DFT results

[PBE+D3(BJ)] Ti2Cl3IBr2 (space group Pm): formation enthalpy = -1.53 eV/atom